First-principles data

Formula  Symmetry  Case  Functional  Result
Mg4Pt2GaSi(11-20) slab  P-6m2, no. 187  8.6 Å slab  r²SCAN  mean density of states in a window of roughly ±0.2 eV centred on E_F 0.308 states/eV per atom
CaBi(10-10) slab  P63/mmc, no. 194  12.6 Å slab  r²SCAN  surface energy γ 0.53 J/m^2